Computed values

Q: What does optB88-vdW//rev-vdW-DF2 give for Ta(HBr)(NH₂)* → Ta(NH₂)* + HBr* on the N-terminated ε-TaN(101̄1) surface (remark: the same calculation in rev-vdW-DF2 missed its lab check)?
A: The energy barrier for the surface reaction from the adsorbed initial state is 0.47 eV.

Q: What does PBE0-D3(BJ)/SMD//B3LYP-D4 give for the process HF + SiH₂(OH)(SiH₂SiH₃) → SiH₂F(OH) + Si₂H₆ in the aqueous phase (1 mol dm⁻³ in pure water, undissociated forms, no explicit solvent) (remark: checked against only a few measurements; the continuum hydrates HF too weakly)?
A: The ΔrG(25 °C) is -125.5 kJ/mol.

Q: What does HSE06 on r2SCAN+rVV10 geometries give for wurtzite AlN alloyed with La at 16.7% of the cation sites ((0001) film, equibiaxial strain +2%, one SQS realization, cell contents Al₄₀La₈N₄₈) (remark: this method missed its lab check)?
A: The calculated bandgap energy (counting any defect levels) is 3.58 eV.

Task: estimate the RPBE at r2SCAN's lattice result for Sc on Al's site next to interstitial H in wurtzite AlN (P63mc) (charge +1, Cs symmetry, local vibrational mode: the 2nd highest of 3, a bend or wag of H across its bond to N).
Answer: harmonic vibrational frequency 967 cm⁻¹

Task: estimate the scalar-relativistic MP2 result for the isolated neutral N–In diatomic system (lowest potential curve found, separated-atom asymptote set to zero) (remark: not checked against measurements).
Answer: interatomic potential at 0.15 Å 11216.0 eV, interatomic potential at 0.2 Å 6546.8 eV, interatomic potential at 0.25 Å 4070.6 eV, interatomic potential at 0.3 Å 2662.4 eV, interatomic potential at 0.35 Å 1830.9 eV and interatomic potential at 0.4 Å 1313.8 eV

Task: estimate the r2SCAN+rVV10 result for a vacuum-separated HfO₂ (100) slab containing 5 cation planes and constructed from the tetragonal structure (space group P42/nmc) (Miller indices referred to a 3.6 × 3.6 × 5.2 Å cell, clean surface) (remark: not checked against measurements).
Answer: abs. IP polar displacement, cations vs. anions, film center 0.160 Å and mid-film cation–anion polar displacement (out-of-plane magnitude) 0.000 Å

Q: What does ωB97M-V/SMD//B3LYP-D4 with no outer waters give for the aqueous [Au(SO₃)(H₂O)]⁻ ion (linear, singlet, ligand bound by 1 S; ligand, in any protonation state: sulfite)?
A: The Au–ligand Wiberg bond order (S donor) is 0.63 and the Au–O(water) Wiberg bond order is 0.16.

Q: What does DFT (PBEsol) give for Pd on Nb's site in Nb (Im-3m) (remark: this method missed its lab check)?
A: The triply degenerate eigenvalue of the elastic dipole tensor (> 0 for dilatation of the crystal) is -4.3 eV.

Q: What does LAK on r2SCAN geometries give for an In atom (with a share of the trapped electrons; neighbours O at 2.14, 2.28, 2.29, 2.37 and 2.50 Å; nearest metal Zn at 2.75 Å; 2.65 Å from the defect) at interstitial H (charge -1; as a hydroxyl; nearest metals Zn at 2.4 Å, Ga at 2.4 Å, Ga at 2.5 Å, In at 2.7 Å and Zn at 2.7 Å) in a-InGaZnO₄ model prepared by cooling at 270 K/ps (remark: such values missed their lab check, which had only other elements; a learned potential made the glass; the structure isn't a minimum in HSE06; it may ionize in a larger cell; metals trap two of the electrons, and in HSE06 such forms are almost never as stable as charge +1)?
A: The ¹¹⁵In quadrupolar coupling constant C_Q is -302 MHz and the EFG asymmetry parameter η is 0.56.

Task: estimate the PBEsol ΔSCF on r2SCAN+rVV10 geometries result for a C atom (in C7H11HfO2; bonded to 3 H and C) of the adsorbed product of the step O-Hf(MeCp)2(OMe)* + H2O → O-Hf(MeCp)(OH)(OMe)* + MeCpH (earlier: Hf(MeCp)2Me(OMe) binds at O-H and loses Me as CH4) on α-cristobalite SiO2(101) with 4.9 single silanols per nm² (coverage 0.61 per nm²) (remark: its lab check passed, but had no case like this; the product may have lower forms).
Answer: EB(C 1s) (adsorbate-free surface E_vac = 0, calibrated to one experimental line) 290.59 eV

Q: What does r2SCAN-D4//ωB97X-D3(BJ) give for the gas-phase dissociative ionization e⁻ + RuF2(CO)4 → RuF(CO)4 + F⁺ + 2 e⁻ (remark: not checked against measurements)?
A: The thermochemical reaction threshold ΔE(0 K) is 21.47 eV.

Task: estimate the a collision-limit estimate on ωB97M-V//PBE0-D3(BJ) result for the gas-phase reaction SiMe(OMe)3 → Si(OMe)3 + Me (remark: not checked against measurements).
Answer: log10 of the upper-bound first-order rate constant (s⁻¹) in the high-pressure limit at 200 °C -27.7, log10 of the upper-bound first-order rate constant (s⁻¹) in the high-pressure limit at 300 °C -19.7 and log10 of the upper-bound first-order rate constant (s⁻¹) in the high-pressure limit at 400 °C -14.1

Task: estimate the ωB97X-D3(BJ) result for the gas-phase ligand-exchange reaction MoOCl₃ + Al(CH₃)₃ → MoO(CH₃)Cl₂ + Al(CH₃)₂Cl.
Answer: length of the newly formed Mo–C bond in the first product 2.08 Å, Mayer bond order of the new Mo-C bond in the first product 1.12, Hirshfeld partial charge on the Mo atom of the first product 0.76 e, r(Al–Cl) for the bond formed in the second product 2.11 Å, Mayer bond order of the second product's new aluminum–chlorine bond 1.14 and Hirshfeld (stockholder) charge on the second product's Al atom 0.58 e

Q: What does HSE06 on r2SCAN+rVV10 geometries give for m-phase HfO₂ (P21/c) with a cerium content of 6.25% of all cations (film constrained in plane to the (001) net of the polar phase, biaxially strained by +3%, own lowest-energy orientation, alloy modeled by one Hf₃₀Ce₂O₆₄ SQS) (remark: not checked against measurements)?
A: The calculated bandgap energy (counting any defect levels) is 4.05 eV.

Q: What does HSE06-D3(BJ)//r2SCAN+rVV10 give for the reaction O-H* + Hf(NMe2)4 → O-Hf(NMe2)3* + HNMe2 (Hf(NMe2)4 = tetrakis(dimethylamido)hafnium) at a full inhibitor layer of trimethoxy(propyl)silane (bound by Si(nPr)(OMe)3 + H* → SiC5H13O2* + CH4O; 2.3 per nm²) on hydroxylated (1̄11) surface of monoclinic ZrO₂, with 4.5 bridging OH groups per nm² (lateral cell area: 1.33 nm²) (remark: not checked against measurements; from a constrained structure, not a true saddle)?
A: The energy of the transition state with respect to the separated reactants is 3.12 eV, the barrier height measured from the adsorbed state is 3.88 eV and the shift of the transition-state energy by the inhibitor, inhibited less uninhibited surface, each at its best site is 5.83 eV.

Task: estimate the HSE06 hybrid DFT result for vacant O site near the boundary between non-crystalline HfO₂ and non-crystalline Al₂O₃ (1.9 Å deep in a-Al₂O₃ from interface 2, bonded to 3 Al and 1 Hf, for EF at the valence band edge of a-HfO₂ and O₂ molecules as the reservoir) (remark: one site in one model; a nearby site is lower; a lower state of another sort isn't counted; not converged with the cell's size; a lower structure may be missing; not checked against measurements).
Answer: defect formation energy E_f for q = +2 -1.45 eV

Q: What does r2SCAN+rVV10 give for the P21/c monoclinic phase of Hf₀.₅Zr₀.₅O₂ with Al dopants at 12.5% of cation sites and charge-neutralizing O vacancies at 3.12% of sites (film constrained in plane to the (111) net of the polar phase, biaxially strained by +2%, own lowest-energy orientation, alloy modeled by one Hf₁₄Zr₁₄Al₄O₆₂ SQS)?
A: The ECN(O) is 3.2 and the d_mean(O), bond length is 2.087 Å.

Q: What does RPBE//rev-vdW-DF2 give for the reaction SiH(CH3)3* → Si(CH3)3* + H* on Mo(110) (remark: the path may rise further; it probably has a faster way to split; only an estimate, as no saddle converged; the reactant is unbound in this method, so this means little)?
A: The energy barrier for the surface reaction from the adsorbed initial state is 0.32 eV.

Task: estimate the rev-vdW-DF2 result for the elementary step SiClI* → SiI* + Cl* on the Ru/Si-terminated (110) surface of RuSi in the CsCl structure type (remark: this method missed its lab check).
Answer: energy barrier for the surface reaction from the adsorbed initial state 0.53 eV

Q: What does DLPNO-CCSD(T)/CBS//B3LYP-D4 plus ωB97M-V/SMD solvation give for the aqueous cleavage of the Si-Si bond of SiH2(OH)-SiH2BH3⁻ (a cluster model of boron-doped silicon) by OH⁻ (microsolvated by 3 extra waters, 1 mol/L etchant, associative route) (remark: this method missed its lab check; continuum solvation is poor at so high a charge)?
A: The Gibbs free energy of the reactant complex relative to the separated reactants at 25 °C is 2.9 kJ/mol, the Gibbs energy of activation for TS1 measured from the separated reactants (Si-O formation and H transfer, 25 °C) is 56.8 kJ/mol, the relative Gibbs energy of intermediate 1 (adduct, 25 °C, separated reactants = 0) is 38.6 kJ/mol, the ΔG_TS2 (Si-Si breaking, T = 25 °C, relative to the free reactants) is 95.9 kJ/mol, the free energy of intermediate 2, with the bond cleaved and a new group on the centre, relative to the isolated reactants at 25 °C is 66.5 kJ/mol and the ΔG‡ for H transfer via TS3 measured from the separated reactants at 25 °C is 68.8 kJ/mol.

Q: What does r2SCAN + a Boltzmann size-effect model give for φ-In₂Ag (single-crystalline, (001) top surface, in-plane current with I ⟂ [100], specularity parameter p = 0 at all surfaces) (remark: not checked against measurements; its bulk resistivity comes from a calculation that missed its lab check)?
A: The thin-film resistivity at 295 K and 5 nm thickness is 24.9 μΩ cm, the thin-film resistivity at 295 K and 10 nm thickness is 18.3 μΩ cm and the thin-film resistivity at 295 K and 20 nm thickness is 15.2 μΩ cm.

Task: estimate the r2SCAN+rVV10//rev-vdW-DF2 result for the reaction Ir(cod)* → Ir* + cod* on Ir(211) (cod: 1,5-cyclooctadiene) (remark: the same calculation in rev-vdW-DF2 missed its lab check; only an estimate, as no saddle converged).
Answer: energy barrier for the surface reaction from the adsorbed initial state 1.35 eV

Q: What does RPBE//rev-vdW-DF2 give for the reaction Al(iPr-amd)(CH3)2* → Al(iPr-amd)(CH3)* + CH3* on Cu(111) (iPr-amd: N,N'-diisopropylacetamidinate) (remark: the reactant is unbound in this method, so this means little)?
A: The energy barrier for the surface reaction from the adsorbed initial state is 1.46 eV.

Q: What does transition-state theory on r2SCAN+rVV10 give for the reaction O-H* + Hf(NMe2)4 → O-Hf(NMe2)3* + HNMe2 (Hf(NMe2)4 = tetrakis(dimethylamido)hafnium) at a full inhibitor layer of ethanol (bound by EtOH + OH* → C2H5O* + H2O; 4.1 per nm²), less one molecule per cell, on amorphous TiO₂ with 4.1 OH/nm² (cell footprint 1.46 nm², gas pressure set to 10 Pa) (remark: not checked against measurements; one patch of a glass that a learned potential made; with estimated vibrations)?
A: The log10(ν / s⁻¹) of the reaction out of the adsorbed state at 250 °C is 13.1 and the base-10 logarithm of the unimolecular rate constant from the adsorbed state in s⁻¹ at 250 °C is 1.2.

Q: What does r2SCAN meta-GGA give for the (122)-twin boundary in MnP-prototype NiSi (remark: not checked against measurements; the work of separation may be too high; may not be converged; the cut leaves faces that lie above the crystal's plain ones)?
A: The ideal work of separation is 2.90 J/m^2.

Task: estimate the scalar-relativistic r2SCAN result for the isolated neutral B–Xe diatomic system (μ < 0 if Xe is δ−, lowest-energy electronic solution found).
Answer: electric dipole moment μ(r = 0.45 Å) 2.84 D, electric dipole moment μ(r = 0.5 Å) 3.04 D, electric dipole moment μ(r = 0.6 Å) 1.51 D, electric dipole moment μ(r = 0.7 Å) -1.50 D, electric dipole moment μ(r = 0.8 Å) -0.49 D and electric dipole moment μ(r = 0.9 Å) 0.22 D

Q: What does optB86b-vdW on r2SCAN geometries give for vacancy-mediated migration of molybdenum in W (Im3̄m, No. 229) (on the W sublattice, in a pair with one W vacancy) (remark: not checked against measurements)?
A: The barrier to long-range 3D migration is 1.71 eV, the E_saddle,max (solute hops) − E_min (solute–vacancy pair) is 1.53 eV and the solute–vacancy binding enthalpy at 0 K (positive when the pair is bound) is 0.02 eV.

Q: What does LAK on r2SCAN geometries give for an In atom (bonded to 4 O; 3.57 Å from the defect) at an O vacancy (charge 0; the missing O was bonded to 3 In; nearest metals In at 1.8 Å, In at 2.0 Å, In at 2.0 Å, Ga at 3.2 Å and In at 3.6 Å) in amorphous indium gallium oxide with an atomic In:Ga ratio of 1:1 (remark: such values missed their lab check, which had only other elements; a learned potential made the glass; the sign means little, as η is near 1)?
A: The ¹¹⁵In quadrupolar coupling constant C_Q is 282 MHz.

Q: What does r2SCAN-D4/SMD//B3LYP-D4 with 12 explicit outer waters give for ligand exchange between [WO₂F₃(H₂O)]⁻ and HF yielding [WOF₄(OH)]⁻ and H₂O in aqueous solution (remark: not checked against measurements, and ωB97M-V/SMD's mean absolute error on binding constants is 1.8 log units)?
A: The log K at 25 °C is -3.1.

Q: What does r2SCAN+rVV10 give for GaN in the flat-layer P6_3/mmc-type hexagonal structure (planarity imposed), with Ca on 8.33% and Ge on 8.33% of cation sites (stress-free, Ga₄₀Ca₄Ge₄N₄₈ SQS supercell, one configuration) (remark: not checked against measurements)?
A: The relative energy with respect to the wurtzite phase is 421.7 meV per formula unit.

Q: What does rev-vdW-DF2 give for *AlH₂Cl → *AlHCl + *H on the Al/Co-terminated CoAl(110) facet (remark: this method puts whole depositions too far uphill)?
A: The ΔE_rxn (species adsorbed separately) is -0.20 eV.

Q: What does HSE06//r2SCAN+rVV10 give for Si(110) with top-site H termination (one H per top Si atom) and 2.4 F per nm² substituted for H (lateral cell area of 1.25 nm²) (remark: r2SCAN+rVV10 missed its lab check on level shifts)?
A: The change in vacuum level on surface modification, aligned to the potential in the slab interior is 0.45 eV.